monoclinic hafnium oxide, complex formed by a tin-on-hafnium substitution and an oxygen self-interstitial, charge -1, spin 1/2, about C1 symmetry, nucleus: Hf with 8 O at 2.06 to 2.32 Å, 2.1 Å from the atom with the most spin by PBEsol on HSE06 geometries (remark: this charge is never the stable one; the isotropic part lacks core polarization) → ¹⁷⁷Hf Fermi contact hyperfine interaction -20.8 MHz, ¹⁷⁷Hf anisotropic hyperfine parameter b (A∥ = a + 2b) -0.50 MHz